{"formula": "4H-CSi", "case": "Ti_Si-C_i complex, 4H polytype, charge +1, spin 1/2, on the quasi-cubic site of Si, about Cs symmetry, nucleus: Si with 4 C at 1.78 to 1.86 Å, 2.79 Å from the atom with the most spin", "xc": "DD-PBE0 on HSE06 geometries", "remark": "this charge is never the stable one; the isotropic part lacks core polarization", "²⁹Si a_iso [MHz]": -54.2, "²⁹Si dipolar hyperfine coupling T (A∥ = a_iso + 2T) [MHz]": -11.4}
{"formula": "diamond cubic Si", "sg": "Fd-3m", "case": "Bi on Si's site next to a vacancy of Si, charge -1, spin 1, about C3v symmetry, nucleus: Si with 4 Si at 2.36 to 2.37 Å, 3.92 Å from the atom with the most spin, mean of 6 alike", "xc": "r²SCAN on HSE06 geometries", "remark": "the isotropic part lacks core polarization", "²⁹Si a_iso [MHz]": -10.6, "²⁹Si dipolar hyperfine coupling T (A∥ = a_iso + 2T) [MHz]": -1.95}
{"formula": "β-N4Si3", "sg": "#176", "case": "Ir_i defect, charge +2, spin 1/2, about Ci symmetry, nucleus: Si with 4 N at 1.71 to 1.76 Å, 3.51 Å from the atom with the most spin, mean of 2 alike", "xc": "HSE06 hybrid DFT", "remark": "the isotropic part lacks core polarization", "²⁹Si a_iso [MHz]": 4.18, "²⁹Si dipolar hyperfine coupling T (A∥ = a_iso + 2T) [MHz]": -0.43}